the reactant complex of the gas-phase protolysis Mo(NH2)F5 + NH3 → Mo(NH2)2F4 + HF, singlet / PBE0-D3(BJ)//ωB97X-D3(BJ) (remark: not checked against measurements) / enthalpy at 298 K relative to the separated reactants: -64.2 kJ/mol